First-principles data

According to HSE06-D3(BJ)//r²SCAN+rVV10 with a ωB97M-V cluster correction, the reaction GeCl2(g) → GeCl2* (addition to dangling bonds; the Ge atom bridges the two sites) at two bonded surface atoms (bare Ge and bare Ge) on otherwise H-covered Ge(110) (1.36 nm² cell) (remark: r2SCAN+rVV10 missed its lab check on barriers; a barrierless path may exist; a lower path may exist) has an energy barrier measured from the adsorbed state of 0.25 eV, an energy of the transition state above the separated reactants of -0.57 eV and a reverse barrier of 0.19 eV.
At the rev-vdW-DF2//r²SCAN+rVV10 level, the etch step (*Si)2CH2 → the surface without it + CH2(g) (CH2 leaving; once the site has reacted with 1 H2) on monolayer-H-covered 4H-SiC(000-1), one H per top-layer C atom (periodic surface cell, 0.98 nm² in area) (remark: r2SCAN+rVV10 missed its lab check on barriers; a spin crossing wasn't calculated; no saddle was found; on the hexagonally stacked one of this polytype's two terraces) shows a ΔE‡ of 4.55 eV.
At the rev-vdW-DF2//r²SCAN+rVV10 level, the ligand transfer F* + SiI4 → I* + SiFI3, which hands I to a top Hf atom (originally bonded to 6 F) on HfF4(100) surface (periodic surface cell, 1.52 nm² in area) (remark: r2SCAN+rVV10 missed its lab check on barriers) shows an energy barrier from the adsorbed state of 0.99 eV, a ΔETS (relative to the separated reactants) of 0.50 eV and a reverse activation barrier relative to the adsorbed products of 0.83 eV.
According to rev-vdW-DF2//r²SCAN+rVV10, the etch step (*Ge)2(*GeH)Si(OH) + HF(g) → (*Ge)(*GeH)SiF(OH) + *GeH (HF breaking the Si-Ge back bond) on Si0.5Ge0.5(100), with OH on each dimer's Si and H on its Ge, on alternate sides of the row (at the Si that starts bonded to O at 1.66, Ge at 2.38, Ge at 2.39 and Ge at 2.46 Å, whose 2.38 Å bond breaks, 1.22 nm² cell) (remark: r2SCAN+rVV10 missed its lab check on barriers; one random arrangement of the alloy) has an activation energy Ea with respect to the adsorbed reactant state of 1.64 eV, a ΔETS vs. isolated reactants of 0.98 eV and a reverse barrier of 1.55 eV.
According to rev-vdW-DF2//r²SCAN+rVV10, the etch step (*O)SiF(CH3)2 + H2O(g) → *OH + SiF(CH3)2(OH)(g) (H2O breaking the last Si-O back bond) on (101) surface of α-cristobalite SiO2 with a single-silanol density of 4.9 nm⁻² (simulation box with 1.63 nm² in-plane area) (remark: r2SCAN+rVV10 missed its lab check on barriers) has an activation energy Ea with respect to the adsorbed reactant state of 1.45 eV, a ΔETS vs. isolated reactants of 0.82 eV and an Ea,rev (from adsorbed products) of 1.17 eV.
According to HSE06-D3(BJ)//r²SCAN+rVV10, the etch step *GaCl + *N + HF(g) + HF(g) → *GaCl-F + *N-H + HF(g), where F is shared with Ga and Ga (HF splitting its H-F bond over GaCl and N, with a second HF as the proton's relay) on GaN(0001) with Cl:Ga(top) = 3:4 (at one NGa₄ unit with initial-state N–Ga distances of 1.93, 1.94, 1.95 and 1.98 Å, lateral cell area 1.05 nm²) (remark: not checked against measurements; a higher saddle may lie on the way; other bonds change too; the polar slab has an unscreened field; the saddle covers only a later part of the step) has an energy barrier from the adsorbed state of 1.88 eV, a ΔETS (relative to the separated reactants) of 0.99 eV and an overall barrier including desorption (largest rise from any state to a later one) of 1.88 eV.
At the RPBE//r²SCAN+rVV10 level, the reaction NH2* + H* → NH3(g) (recombinative desorption) at two neighbouring top atoms (Ga-NH2 and Ga-H) on otherwise H-covered Al0.5Ga0.5N(0001) (H on three top atoms in four, 1.02 nm² cell) (remark: r2SCAN+rVV10 missed its lab check on barriers; one random arrangement of the alloy; the surface rearranged as it relaxed) shows an activation energy measured from the first image of the path of 1.65 eV, an activation barrier for the reverse reaction, starting from the adsorbed products of 0.56 eV and an overall energy barrier including desorption (largest rise from any state to a subsequent one) of 2.39 eV.
At the HSE06-D3(BJ)//r²SCAN+rVV10 level, the reaction OH* + H2S → SH* + H2O (surface group's replacement) on hydroxylated β-Ga2O3(010) surface (5.8 terminal OH nm⁻², 5.8 bridging OH nm⁻²) (slab model with a 1.37 nm² lateral cell) (remark: not checked against measurements; the barrier may be largely the molecule's release from another site) shows an energy barrier measured from the adsorbed state of 0.37 eV, an energy of the transition state above the separated reactants of -0.22 eV, an Ea,rev (from adsorbed products) of 0.51 eV and an overall energy barrier including desorption (largest rise from any state to a later one) of 0.41 eV.
At the RPBE//r²SCAN+rVV10 level, the reaction SiH3CH3(g) + H* → SiH2CH3* + H2(g) (exchange with a surface group; the two bonds swap partners) at a surface Si atom on H-covered Si(111) (slab model with a 1.15 nm² lateral cell) (remark: not checked against measurements) shows an energy barrier measured from the adsorbed state of 2.57 eV, an energy of the transition state above the separated reactants of 2.70 eV, an Ea,rev (from adsorbed products) of 2.56 eV and an overall energy barrier including desorption (largest rise from any state to a later one) of 2.70 eV.
According to RPBE//r²SCAN+rVV10, the ligand transfer F* + AlCl(CH3)2 → CH3* + AlFCl(CH3), which hands CH3 to a top Al atom (originally bonded to 5 F) on (11-20) facet of α-AlF3 (periodic surface cell, 1.39 nm² in area) (remark: r2SCAN+rVV10 missed its lab check on barriers; a higher saddle may lie on the way; a lower path may exist) has an energy barrier from the adsorbed state of 0.54 eV, a ΔETS (relative to the separated reactants) of -0.40 eV and a reverse activation barrier relative to the adsorbed products of 0.62 eV.
According to HSE06-D3(BJ)//r²SCAN+rVV10, the reaction H* + Br* → HBr(g) (recombinative desorption) at the two atoms of one dimer (Ge-H and Sn-Br) on Ge(001)-(2×1), bare except at the reaction site (slab model with a 2.56 nm² lateral cell) (remark: r2SCAN+rVV10 missed its lab check on barriers; a lower path may exist; other bonds change too; the saddle covers only part of the step; the saddle may be that of another motion) has a forward reaction barrier, Ea,fwd of 1.96 eV, an Ea,rev (from an intermediate) of 1.93 eV and an overall energy barrier including desorption (largest rise from any state to a later one) of 1.98 eV.
According to rev-vdW-DF2//r²SCAN+rVV10, the reaction O-AlMeCl* + O3 → O-AlCl(OOOMe)* (oxidant's insertion; following O-H* + AlMe2Cl → O-AlMeCl* + CH4; the grafted Al is bonded to one O and two OH of the surface) on hydroxylated alpha-Al2O3 (0001) surface with 15.3 bridging OH groups per square nanometre (slab model with a 1.37 nm² lateral cell) (remark: not checked against measurements; a barrierless path may exist; a higher saddle may lie on the way; its electronic state is in doubt; one determinant describes ozone poorly; the saddle covers only a later part of the step) has an Ea from the start of the path of 0.00 eV.
At the HSE06-D3(BJ)//r²SCAN+rVV10 level, the ligand transfer O* + BF3 → O-BF2* + F*, which hands F to a top Zn atom (originally bonded to 3 O) on clean (10-10) facet of wurtzite-structure ZnO (periodic surface cell, 1.34 nm² in area) (remark: not checked against measurements; a higher saddle may lie on the way) shows an energy barrier from the adsorbed state of 0.58 eV.
At the HSE06-D3(BJ)//r²SCAN+rVV10 level, the etch step *AlCl + HCl(g) → *AlCl-Cl + H (on 1 N), where Cl is shared with Al (HCl splitting its H-Cl bond; once the site has reacted with 1 HCl) on bare (10-10) surface of AlN (simulation box with 0.93 nm² in-plane area) (remark: not checked against measurements; a barrierless path may exist; a higher saddle may lie on the way; the molecule first splits at other atoms; the saddle covers only a later part of the step) shows a reaction barrier relative to the initial structure of the pathway of 0.36 eV and a ΔETS vs. isolated reactants of -2.90 eV.
According to r²SCAN+rVV10, the etch step *Pt + *OH + HCl(g) → *Pt-Cl + H2O(g) (HCl turning OH into H2O; once the site has reacted with 1 HCl) on platinum(111) with one-quarter monolayer of oxygen in fcc hollows (2×2) (periodic surface cell, 1.07 nm² in area) (remark: not checked against measurements; no saddle was found; the barrier from the intact adsorbed state is unknown) has an ETS − EIS of 0.00 eV.
At the HSE06-D3(BJ)//r²SCAN+rVV10 level, the reaction S-H* + SiH3(NiPr2) → S-SiH3* + HNiPr2 (first ligand exchange) on zb-ZnS(110) at one H2S per top-layer Zn, with 1/3 of the H2S dissociated into SH and H (slab model with a 1.22 nm² lateral cell) (remark: r2SCAN+rVV10 missed its lab check on barriers; a barrierless path may exist; a lower path may exist; the reference surface relaxed to a lower form) shows an energy barrier measured from the adsorbed state of 0.44 eV, an energy of the transition state above the separated reactants of -0.10 eV and an Ea,rev (from adsorbed products) of 0.74 eV.
At the HSE06-D3(BJ)//r²SCAN+rVV10 level, the reaction H2S(g) → SH* + H* (dissociative adsorption; SH goes to the Al atom and H to the Sb atom) at two bonded surface atoms (bare Al and bare Sb) on adsorbate-free AlSb(110) (slab model with a 1.61 nm² lateral cell) (remark: r2SCAN+rVV10 missed its lab check on barriers) shows an energy barrier measured from the adsorbed state of 0.97 eV, an energy of the transition state above the separated reactants of -0.14 eV and a reverse barrier of 0.74 eV.
At the HSE06-D3(BJ)//r²SCAN+rVV10 level, the reaction Te (adatom) + As (top layer) → Te (top layer) + As (adatom) (an adatom's exchange into the top layer) on adsorbate-free GaAs(110) (slab model with a 1.35 nm² lateral cell) (remark: not checked against measurements) shows a forward reaction barrier, Ea,fwd of 0.77 eV and a reverse barrier of 0.53 eV.
At the HSE06-D3(BJ)//r²SCAN+rVV10 level, the reaction Al(CH3)3(g) + NH2* → NH(Al(CH3)2)* + CH4(g) (exchange with a surface group; the two bonds swap partners) at a surface In atom on otherwise adsorbate-free InN(10-10) surface (neighbouring N atom carrying H, lateral cell area 1.61 nm²) (remark: not checked against measurements; the surface rearranged as it relaxed) shows an energy barrier measured from the adsorbed state of 1.65 eV, an energy of the transition state above the separated reactants of -1.31 eV and an Ea,rev (from adsorbed products) of 1.67 eV.
According to HSE06-D3(BJ)//r²SCAN+rVV10 with a ωB97M-V cluster correction, the etch step (*N)SiF3 + HF(g) + NH3(g) → *NH + NH3(g) + SiF4(g) (HF breaking the last Si-N back bond, with NH3 as the proton's relay; once the site has reacted with 2 HF) on β-Si3N4(0001) with 6.0 × 10¹⁴ F/cm² and 6.0 × 10¹⁴ NH/cm² (simulation box with 1.50 nm² in-plane area) (remark: r2SCAN+rVV10 missed its lab check on barriers) has an activation energy relative to an intermediate of 1.21 eV, a ΔETS vs. isolated reactants of 0.04 eV, an Ea,rev (from adsorbed products) of 1.53 eV and an overall energy barrier (largest increase from any state to a subsequent one, including desorption) of 1.21 eV.
According to r²SCAN+rVV10, the reaction PH3(g) → PH2* + H* (dissociative adsorption; PH2 goes to the Ga atom and H to the As atom) at two bonded surface atoms (bare Ga and bare As) on clean GaAs(110) surface under +1.5% in-plane strain (slab model with a 1.39 nm² lateral cell) (remark: this method missed its lab check on barriers) has an energy barrier measured from the adsorbed state of 1.33 eV, an energy of the transition state above the separated reactants of 0.50 eV and a reverse barrier of 1.10 eV.
At the r²SCAN+rVV10 level, the reaction O-In(acac)2* + H2O → O-In(OH)(acac)* + Hacac (co-reactant's ligand exchange; following O-H* + In(acac)3 → O-In(acac)2* + Hacac; the grafted In is bonded to one O and one OH of the surface) on hydroxylated bixbyite In2O3(111), with 3.4 bridging OH per nm² (1.78 nm² cell) (remark: this method missed its lab check on barriers; a higher saddle may lie on the way; a lower path may exist; the barrier may be largely the molecule's release from another site) shows an energy barrier measured from the adsorbed state of 1.44 eV, an energy of the transition state above the separated reactants of 0.13 eV, an Ea,rev (from adsorbed products) of 0.38 eV and an overall energy barrier including desorption (largest rise from any state to a later one) of 2.57 eV.
According to rev-vdW-DF2//r²SCAN+rVV10, the reaction Bi (adatom) + Si (top layer) → Bi (top layer) + Si (adatom) (an adatom's exchange into the top layer) on clean Si(001)-(2×1) under −1.5% biaxial strain (slab model with a 2.29 nm² lateral cell) (remark: not checked against measurements; a structure isn't fully relaxed; its electronic state is in doubt; may be too high, as neighbouring dimers tilt alike at a saddle) has a forward reaction barrier, Ea,fwd of 1.15 eV and a reverse barrier of 1.28 eV.
According to rev-vdW-DF2//r²SCAN+rVV10, the reaction O-H* + GaMe3 → O-GaMe2* + CH4 (first ligand exchange) on hydroxylated monoclinic HfO2(-111), with 2.3 terminal OH and 2.3 bridging OH per nm² (1.31 nm² cell) (remark: r2SCAN+rVV10 missed its lab check on barriers; other bonds change too) has a reaction barrier with respect to the adsorbed initial state of 0.64 eV, a ΔETS (vs. separated reactants) of -0.39 eV, an activation barrier for the reverse reaction, starting from the adsorbed products of 0.92 eV and an overall energy barrier including desorption (largest rise from any state to a subsequent one) of 0.64 eV.
According to RPBE//r²SCAN+rVV10, the ligand transfer F* + Si(CH3)4 → CH3* + SiF(CH3)3, which hands CH3 to a top Pb atom (originally bonded to 7 F) on PbF2(111) in the β phase (periodic surface cell, 1.35 nm² in area) (remark: r2SCAN+rVV10 missed its lab check on barriers; a lower path may exist; a surface atom is also pulled from its site) has an energy barrier from the adsorbed state of 2.12 eV, a ΔETS (relative to the separated reactants) of 2.60 eV and an overall barrier including desorption (largest rise from any state to a later one) of 2.60 eV.
At the r²SCAN+rVV10 level, the reaction Zn(CH3)2(g) → ZnCH3* + CH3* (dissociative adsorption; ZnCH3 goes to the As atom and CH3 to the In atom) at two bonded surface atoms (bare In and bare As) on adsorbate-free InAs(110) (slab model with a 1.57 nm² lateral cell) (remark: this method missed its lab check on barriers) shows an energy barrier measured from the adsorbed state of 0.43 eV, an energy of the transition state above the separated reactants of -0.41 eV, a reverse barrier of 0.70 eV and an effective energy barrier (largest climb from any state to any later state on the path) of 0.43 eV.
According to RPBE//r²SCAN+rVV10, the etch step (*Cl)(*SbCl)GaCl2 → the surface without it + GaCl3(g) (GaCl3 leaving; once the site has reacted with 3 Cl2) on bare GaSb(110) surface (periodic surface cell, 1.58 nm² in area) (remark: not checked against measurements; it's only for a move to another site; other bonds change too; the saddle may be that of another motion) has an activation energy from an intermediate of 0.46 eV, a reverse activation barrier relative to the adsorbed products of 1.11 eV and an overall barrier including desorption (largest rise from any state to a later one) of 0.46 eV.
According to HSE06-D3(BJ)//r²SCAN+rVV10 with a ωB97M-V cluster correction, the etch step (*C)2(*CH)CH + CF3(g) → (*C)2(*CH)C• + CHF3(g) (CF3• taking H) on diamond(100)-(2×1), with one H on each dimer atom (simulation box with 1.01 nm² in-plane area) (remark: r2SCAN+rVV10 missed its lab check on barriers; semilocal DFT tends to lower or remove radicals' barriers) has an activation energy Ea with respect to the adsorbed reactant state of 0.41 eV, a ΔETS vs. isolated reactants of 0.28 eV, an Ea,rev (from adsorbed products) of 0.61 eV and an overall energy barrier (largest increase from any state to a subsequent one, including desorption) of 0.41 eV.